DFT (r2SCAN) predicts that tetragonal Ra₃Bi₂O₆ (#139) has a net spin moment of 0.00 μB/atom.

r²SCAN+rVV10 gives hexagonal NiNb₄S₈ (#194) a net spin moment of 0.13 μB/atom.